Calculated properties

HSE06 on r2SCAN geometries run on Hf interstitial in a-Si3N4, +2 charge state, Fermi level at the middle of the gap, averaged over supercells using the most stable site in each (remark: not checked against measurements; a learned potential made the glass; the guest binds to a flaw of the glass in some cells) finished: incorporation energy relative to an isolated Hf atom = -5.95 eV
r²SCAN run on a-InZnO (In:Zn = 2:1), O atom (bonded to 1 In and 3 Zn; 2.92 Å from the defect) at an O vacancy holding two H (charge +2; as one H on metal and a hydroxyl; the missing O was bonded to 2 In and 2 Zn; nearest metals Zn at 2.2 Å, In at 2.2 Å, Zn at 2.3 Å, In at 2.6 Å and In at 2.9 Å) (remark: not checked against measurements; a learned potential made the glass; includes a lasting rearrangement of the glass; without the cell's charged background, about 0.2 eV higher per unit of positive charge; with the core hole its sign may differ) finished: initial-state O 1s core-level binding energy shift relative to the O average in the defect-free film = 0.03 eV, initial-state O 1s core-level binding energy shift relative to the same atom in the defect-free structure = 0.20 eV
DD-PBE0 on HSE06 geometries run on anatase (titanium dioxide), nickel on the titanium site, charge -1, spin 1/2, about D2d symmetry, nucleus: Ti with 6 O at 1.85 to 1.99 Å, 3.75 Å from the atom with the most spin, mean of 4 alike (remark: not checked against measurements) finished: ⁴⁷Ti quadrupolar coupling constant = -13.7 MHz
r2SCAN ΔSCF on HSE06 geometries run on (001)Si/Si3N4 structure, N atom (bonded to 3 Si at 1.65 to 1.78 Å; 2.8 Å from the defect's centre; 3.7 Å into the amorphous Si3N4 from the other interface) at an N vacancy (charge +1; 4.3 Å into the amorphous Si3N4 from the interface) in a stack (remark: atoms' shifts narrowly missed their lab check; one small model of the interface) finished: N 1s core-level shift relative to the same atom in the defect-free structure = 1.34 eV
transition-state theory on ωB97M-V//r2SCAN+rVV10 run on GaAs(110) passivated with OH on Ga and H on As, one on each top-layer atom, reaction O-H* + SiH3(NiPr2) → O-SiH3* + HNiPr2 (first ligand exchange), 1.35 nm² surface cell (remark: r2SCAN+rVV10 missed its lab check on barriers) finished: log k (base 10, s⁻¹) referenced to the adsorbed state, T = 100 °C = 2.5, log k (base 10, s⁻¹) referenced to the adsorbed state, T = 200 °C = 4.6, log k (base 10, s⁻¹) referenced to the adsorbed state, T = 300 °C = 6.0, log k (base 10, s⁻¹) referenced to the adsorbed state, T = 400 °C = 7.0
HSE run on m-zirconia, fluorine at an interstitial site neighboring chlorine on the oxygen site, lowest-energy configuration for each charge state (remark: not checked against measurements) finished: relaxation volume in charge state +2 with the Fermi level at the valence band maximum = 15.6 Å³, relaxation volume ΔV_rel of the +2 charge state, Fermi energy at the conduction band edge = 14.4 Å³, sensitivity of the defect formation energy to biaxial tensile strain in the (001) plane, charge state +2, electron chemical potential at the VBM = -20 meV/%, formation energy change per unit tensile strain under [100] uniaxial stress, q = +2, EF at the valence band maximum = -53 meV/%
rev-vdW-DF2 run on AlH3(N(CH3)3) adsorbed on Ru(0001) precovered with 1.3 hfac per nm², 1.59 nm² cell, hfac: hexafluoroacetylacetonate (remark: this method missed its lab check on clean surfaces; it may split as it lands) finished: adsorption energy E_ads (negative = bound) = -4.61 eV
r2SCAN ΔSCF on r2SCAN+rVV10 geometries run on amorphous Ta2O5 surface at a coverage of 4.7 OH per nm², C atom (in C2H5Al; bonded to 2 H, C and Al) of the adsorbed product of the step O-H* + O-AlEt2* → (O)2AlEt* + C2H6 (earlier: AlEt3 monomer binds at O-H and loses Et as C2H6), surface concentration Γ = 0.79 nm⁻² (remark: not checked against measurements; one small patch, and a learned potential made the glass; the surface is metastable, as it has a lower form; the product may have lower forms) finished: carbon 1s core-electron binding energy shift (ΔCEBE) from C bonded to 2 H, C and Al in an isolated Al(C₂H₅)₃ molecule = -1.20 eV, initial-state contribution to the C 1s core-level shift relative to C bonded to 2 H, C and Al in gaseous AlEt3 = -0.28 eV, final-state part of the C 1s CLS vs. C bonded to 2 H, C and Al in gas-phase triethylaluminum = -0.92 eV
r2SCAN + Kubo-Greenwood on PBEsol geometries run on Ti54Si36C10 with an amorphous structure, static configuration from a melt quench (remark: this method missed its lab check on glasses; some light atoms bonded to each other; a learned potential made the glass) finished: residual resistivity = 209 uOhm cm
r²SCAN run on zinc telluride (ZnTe) [F-43m, cubic], S on Te's site at the Zn core of the 30° Shockley partial, Burgers vector 1/6⟨112⟩, line along ⟨110⟩, glide plane (111), core structure: glide set, unreconstructed, one defect per 17.3 Å of line finished: nearest-neighbor distance of S in bulk, q = 0 = 2.41 Å, Löwdin partial charge of S in the bulk for the 0 charge state = -1.06 e, relaxation volume in the bulk, charge state 0 = -20.6 Å³
r2SCAN+rVV10 run on bare TiN(100), Ta atom (in Cl4Ta; bonded to 4 Cl, and to N of the surface) of the adsorbed product of the step TaCl5 → TaCl4* + Cl*, coverage 0.86 per nm² (remark: the product may have lower forms) finished: distance from Ta to its nearest bonded Cl neighbour = 2.38 Å, maximum Ta–Cl bond length = 2.41 Å, Ta–N bond length to the surface = 1.98 Å, height relative to the topmost heavy atom of the surface before adsorption = 2.0 Å
r2SCAN molecular dynamics run on bare (111) face of Cu, one impact of a neutral 25 eV Ne atom, perpendicular impact on a slab at 0 K, lateral offsets of 0.71 and 1.90 Å from two uppermost Cu atoms, depth positive below the highest host atom and negative above (remark: the pseudopotentials make the closest collision's repulsion too low; one trajectory, not a mean) finished: ΔE_pot(t = 0.8 fs) = -0.01 eV, ΔE_pot(t = 5 fs) = 0.02 eV, ΔE_pot(t = 9.3 fs) = 0.38 eV, ΔE_pot(t = 13.6 fs) = 3.02 eV, ΔE_pot(t = 19.9 fs) = 14.74 eV, ΔE_pot(t = 28.4 fs) = 7.86 eV